| Crystal | Case | Theory | Remark | Result |
|---|---|---|---|---|
| methylated a-SiO₂ representing SiOCH, with surface densities of 2.8 nm⁻² for Si-CH₃ and 1.4 nm⁻² for OH | (2,4-dimethylpentadienyl)(ethylcyclopentadienyl)ruthenium adsorbed on a full inhibitor layer of acetic acid (bound by AcOH + OH* → C2H3O2* + H2O; 0.7 per nm²), 1.45 nm² cell | r2SCAN+rVV10 | one patch of a glass that a learned potential made; the slab may have a lower form | closest H···O contact, H of the molecule to O of the surface 2.45 Å; height of the precursor's Ru relative to the undisturbed layer's topmost non-H atom 1.4 Å; net charge of the adsorbed molecule by Bader charge analysis 0.00 e |
| ferroelectric orthorhombic HfO₂ | oxygen–hafnium divacancy, charge -1, spin 1/2, on the O site with 3 Hf at a mean 2.10 Å, about C1 symmetry, nucleus: Hf with 7 O at 2.06 to 2.25 Å, 3.79 Å from the atom with the most spin | PBEsol on HSE06 geometries | this charge is never the stable one; the electron may be partly the host's own; the isotropic part lacks core polarization | A_iso(¹⁷⁷Hf) -7.57 MHz; axial part (A∥ − A_iso)/2 of the ¹⁷⁷Hf hyperfine tensor 1.30 MHz |